Computed values

* trigonal iridium ditelluride (P-3m1): DFT (r2SCAN) electron-phonon resistivity at 300 K along the direction of highest conductivity 37.63 uOhm cm
* LiPt (P-6m2): DFT (r2SCAN) electron-phonon resistivity at 300 K along the direction of highest conductivity 3.25 uOhm cm